Computed values

1. CuAl2 [I4/mcm], Hf on Cu's site: r²SCAN Hf site moment, m(Hf) 0.0 μ_B, trace of the relaxation volume tensor 19.2 Å^3, minimum Hf-Cu distance 2.58 angstrom, minimum Hf-Al distance 2.64 angstrom